Calculated properties

Li<sub>2</sub>TaNbO<sub>6</sub> (#146), uniaxially strained by +2% along [0001] by PET-OMAD-S (machine-learned potential) → energy relative to the unstrained cell 2.642 meV/atom, uniaxial stress, positive in tension 4.035 GPa